DFT results

[r²SCAN] elemental rhodium (Rh) in #225, pair of substitutional copper (replacing rhodium) and interstitial carbon atoms, 108-site cell, d_pair = 4.27 Å, 1 host neighbor in common, CN(C–Rh) = 6: minimum C-Rh distance = 2.00 angstrom